Computed values

- MnAs3O9 in C2221: r2SCAN+U mean Bader atomic volume of manganese 8.4 Å³, mean Bader atomic volume of arsenic 7.8 Å³, mean Bader atomic volume of oxygen 14.4 Å³
- YInTe3 in Ama2: r2SCAN+rVV10 mean Bader atomic volume of yttrium 16.5 Å³, mean Bader atomic volume of indium 24.2 Å³, mean Bader atomic volume of tellurium 47.7 Å³